With GGA-PBEsol, we obtain for CuAgPtCo (Pmm2, orthorhombic) (using the CoNiAgCu cell parameters) an average DOS within approximately ±0.2 eV of the Fermi level of 0.974 states/eV per atom, an avg. Fermi velocity vF of 2.898 10⁵ m/s, a spin polarization around the Fermi energy of -57.30 %, a GH of 79.91 GPa, a Young's modulus E in the Hill approximation of 220.1 GPa and a largest local magnetic moment (spin contribution) of 1.465 μB. Calculations on AuNiSb4 (P4/mmm, tetragonal) with TM yield an average volume per atom of 23 A^3/atom.